a 6-atom Fe cluster on the hydroxylated m-HfO2 (-111) surface, with terminal and bridging OH coverages of 2.3 and 2.3 nm⁻² (lowest-energy structure found, unreacted with the surface) was studied in rev-vdW-DF2 (remark: the same calculation in r2SCAN+rVV10 missed its lab check; rests on an intact structure that is metastable against reacting with the surface), where its binding energy per atom against isolated adatoms (positive if bound) equals 1.41 eV, its energy to detach one atom as an isolated adatom equals 1.69 eV, its energy per atom relative to the bulk metal equals 1.81 eV, its binding energy per atom against free atoms (positive if bound) equals 3.22 eV, its energy to split into adsorbed clusters of 4 and 2 atoms equals 2.01 eV and its energy to split into adsorbed clusters of 3 and 3 atoms equals 2.06 eV.
Sn5 adsorbed on single-layer 1T-SnS2 (lowest-energy structure found, unreacted with the surface) was studied in GGA-PBEsol (remark: the same calculation in r2SCAN+rVV10 missed its lab check), where its binding energy per atom against isolated adatoms (positive if bound) equals 0.09 eV, its energy to detach one atom as an isolated adatom equals 0.07 eV and its energy to split into adsorbed clusters of 3 and 2 atoms equals 0.59 eV.
a 2-atom Ir nanocluster on the Ge(100)-(2×1) surface whose dimer atoms are each terminated by one H (putative ground state, reactive adsorption included) was studied in GGA-PBEsol (remark: the same calculation in r2SCAN+rVV10 missed its lab check; it reacts with the surface, and a lower structure may well be missing), where its binding energy per atom against isolated adatoms (positive if bound) equals 0.58 eV and its energy per atom relative to the bulk metal equals 1.14 eV.
Cu_2/F-TiN(111) (full F layer on the next N sites) (lowest-energy structure found, unreacted with the surface) was studied in GGA-PBEsol (remark: the same calculation in r2SCAN+rVV10 missed its lab check; the intact adatom is only metastable; an idealized termination), where its binding energy per atom against isolated adatoms (positive if bound) equals 1.21 eV and its energy to detach one atom as an isolated adatom equals 2.43 eV.